Computed values

| Formula | Case | Method | Remark | Result |
|---|---|---|---|---|
| the aqueous cleavage of the Si-O bond of Si(OSiH3)(OH)2-OSiH3 (a cluster model of SiO2) by H3PO4 with H3O⁺ | 3 further explicit waters, etchant at 1 mol/L, its parts already together, associative path | r²SCAN-D4/SMD//B3LYP-D4 | this method missed its lab check | largest free energy barrier at 25 °C measured from the reactants or any preceding minimum 64.0 kJ mol⁻¹; log10 of the pseudo-first-order Eyring rate constant per bond in s⁻¹ at 25 °C and 1 mol/L preassociated etchant 1.6 |
| hydroxylated monoclinic HfO2(-111) with 2.3 terminal and 2.3 bridging OH/nm² | reaction O-H* + GaEt3 → O-GaEt2* + C2H6 (first ligand exchange), periodic surface cell, 1.31 nm² | ωB97M-V//r²SCAN+rVV10 | r2SCAN+rVV10 missed its lab check on barriers; a higher saddle may lie on the way; other bonds change too | activation energy with respect to the adsorbed reactant 0.93 eV; ETS − E(separated reactants) -0.70 eV; Ea,rev (from adsorbed products) 1.05 eV |
| amorphous Si3N4 with 4.3 NH2 and 4.3 NH per 100 Å² of surface | reaction RuO4 → RuO4* (in which the surface's Si-N bond parts) at a full inhibitor layer of butylamine (bound by BuNH2 → C4H11N*; 1.7 per nm²), less one molecule per cell,, simulation cell cross-section 1.16 nm² | HSE06-D3(BJ)//r²SCAN+rVV10 | not checked against measurements; its edge-sharing tetrahedra may be unusually reactive; one patch of a glass that a learned potential made; other bonds change too; the slab has a lower form | reaction energy before product desorption, relative to the separated reactants -1.12 eV |
| a-In–Ga–Zn–O with cation ratio In:Ga:Zn = 4:2:3 | Zn atom (bonded to 4 O at 1.97 to 2.07 Å), quenched sample no. 5, free of defects | HSE06 on r²SCAN geometries | such values missed their lab check; a learned potential made the glass | C_Q(⁶⁷Zn) -10.6 MHz |